{"compound": "orthorhombic ordered Sn0.75Ge0.25O2", "space_group": "Immm, no. 71", "system": "biaxial ε∥ = -0.8%, (001) plane", "method": "r2SCAN", "median energy of optical excitations [eV]": 10.07, "E_strain [meV per atom]": 3.124, "half-trace of the in-plane stress tensor (compression negative) [GPa]": -5.011}
{"compound": "rhombohedral Ba2BiSbO6", "space_group": "R-3, no. 148", "system": "biaxial ε∥ = -0.5%, (0001) plane", "method": "r2SCAN", "median energy of optical excitations [eV]": 7.666, "E_strain [meV per atom]": 0.650, "half-trace of the in-plane stress tensor (compression negative) [GPa]": -1.133}
{"compound": "trigonal ordered Mg2Zn0.5Hg0.5As2", "space_group": "P3m1, no. 156", "system": "-3% uniaxial deformation along [0001]", "method": "LDA", "median energy of optical excitations [eV]": 2.938, "E_strain [meV per atom]": 5.365, "uniaxial tensile stress (negative in compression) [GPa]": -2.825}
{"compound": "BiSeCl", "space_group": "P21/m", "method": "r2SCAN+D3(BJ)", "median energy of optical excitations [eV]": 4.553}
{"compound": "trigonal Zr2HfS2Se4", "space_group": "P3m1, no. 156", "system": "biaxial ε∥ = +0.75%, (0001) plane", "method": "HSE06+BSE", "median energy of optical excitations [eV]": 3.270}
{"compound": "tetragonal CaZrNb2O8", "space_group": "I-4m2, no. 119", "system": "shear strain of +1.5% between the [110] and [001] directions", "method": "r2SCAN", "median energy of optical excitations [eV]": 8.085, "E_strain [meV per atom]": 0.222, "shear stress [GPa]": 0.348}
{"compound": "orthorhombic ordered Sn0.25Ge0.75Se0.75Te0.25", "space_group": "Amm2, no. 38", "system": "(100) in-plane biaxial strain of +2%, no out-of-plane cell relaxation", "method": "LDA", "median energy of optical excitations [eV]": 1.595, "E_strain [meV per atom]": 6.908, "half-trace of the in-plane stress tensor (compression negative) [GPa]": 2.278}
{"compound": "M'-type lutetium tantalate", "method": "RS-DDH", "remark": "doubtful: the result may have an error that comes from the set-up or the analysis", "median energy of optical excitations [eV]": 11.10}
{"compound": "tetragonal ordered FrNa0.5Li0.5Se", "space_group": "P-4m2, no. 115", "system": "+3% uniaxial deformation along [100]", "method": "r2SCAN", "median energy of optical excitations [eV]": 5.939, "E_strain [meV per atom]": 2.300, "uniaxial tensile stress (negative in compression) [GPa]": 0.730}
{"compound": "tetragonal SbGaO2Se", "space_group": "P4mm, no. 99", "system": "(001) in-plane biaxial strain of +1.5%, no out-of-plane cell relaxation", "method": "r2SCAN", "median energy of optical excitations [eV]": 4.695}
{"compound": "rhombohedral LiCa2AgCl6", "space_group": "R3, no. 146", "system": "under an applied pressure of 2 GPa", "method": "LAK", "median energy of optical excitations [eV]": 10.08}
{"compound": "orthorhombic CuAsN2", "space_group": "Fdd2, no. 43", "system": "ordered I-4 structure", "method": "r2SCAN", "median energy of optical excitations [eV]": 3.785, "energy difference ΔE with respect to the I-42d ordered configuration [meV per atom]": 0.000}
{"compound": "cubic GeSiO3", "space_group": "Pm-3m, no. 221", "system": "with the lattice vectors of GeTiO3", "method": "r2SCAN", "median energy of optical excitations [eV]": 5.661}
{"compound": "tetragonal ordered ZnSe0.2Te0.8", "space_group": "I-4, no. 82", "system": "with the lattice vectors of Zn5STe4", "method": "PBEsol", "median energy of optical excitations [eV]": 4.508}
{"compound": "orthorhombic Sb2SO6", "space_group": "Ccce, no. 68", "method": "Hartree-Fock", "median energy of optical excitations [eV]": 14.58}
{"compound": "monoclinic LiSeAsS", "space_group": "Cm, no. 8", "system": "biaxial ε∥ = +0.5%, (100) plane", "method": "r2SCAN", "median energy of optical excitations [eV]": 1.362}